crystal & symmetry & functional & remark & ΔE_f [eV per atom] & lab value \\
\hline
HfZr2TiSi8 & Amm2 & WC & doubtful: it includes the strain energy of another functional's geometry & -0.67 & - \\
Y2Sc4AsS5 & P1 & r2SCAN+SOC & - & -2.10 & - \\
Zr8Au & No. 139 & r2SCAN+SOC & - & -0.09 & - \\
MgNi3PdAg4 & No. 44 & PBEsol & - & 0.03 & - \\
Y2Mo2Ge2C & No. 12 & r2SCAN & - & -0.67 & - \\
Ga3Al4N7 & No. 166 & r2SCAN & - & -0.89 & - \\
alpha-PbO2 & - & MACE-MPA-0 (machine-learned potential) & - & -0.99 & formation enthalpy -265.95 kJ/mol (α (columbite type)) \\
V2WSiGe5 & No. 1 & vdW-DF3-opt1 & doubtful: it includes the strain energy of another functional's geometry & -0.14 & - \\
YbB12 & Fm-3m & LDA & doubtful: it includes the strain energy of another functional's geometry & -0.19 & - \\
Nb5Ir4Pd & P4/mmm & r2SCAN & - & -0.54 & - \\
Fe4PtNi3 & No. 160 & PBEsol & - & 0.07 & - \\
Ba4SiGeO8 & No. 6 & LDA & doubtful: it includes the strain energy of another functional's geometry & -2.93 & - \\